{"formula": "amorphous InGaZnO4 (a-InGaZnO4)", "case": "Zn atom (bonded to 4 O at 1.93 to 2.03 Å) (the higher in coupling of 2 such), defect-free, melt-quenched sample 8", "xc": "LAK on r²SCAN geometries", "remark": "such values missed their lab check; a learned potential made the glass", "QCC C_Q for Zn-67 [MHz]": 17.0}